compound; case; method; remark; log10 of the Eyring rate per bond in s⁻¹ (80 °C, 1 mol/L of etchant)
aqueous cleavage of the Si-N bond of Si(NHSiH₃)(NH₂)₂-NH₂ (a cluster model of silicon nitride) by the HO₂⁻ anion with its O-O bond intact; explicit solvation by 3 further H2O, 1 mol dm⁻³ etchant, by an associative mechanism; PBE0-D3(BJ)/SMD//B3LYP-D4; "this method missed its lab check; the change with temperature is unreliable; ωB97M-V's Si-N barriers are far below those from measured etch rates"; 5.3